First-principles data

crystal & system & method & remark & mean cation–O bond length for 4-coordinate O on the negatively polarized surface [Å] & mean Bader charge qB of oxygen with 4 cation neighbours at the negatively polarised face [e] \\
\hline
a free-standing (111) film of 5 cation layers cut from polar orthorhombic (Pca21) HfO2 & polar axis c, 1×2 cell, with 3 × (F⁻ added on the positive face and O replaced by F on the negative face) per 90 Å² cell & r2SCAN+rVV10 & not checked against measurements & 2.17 & -1.33 \\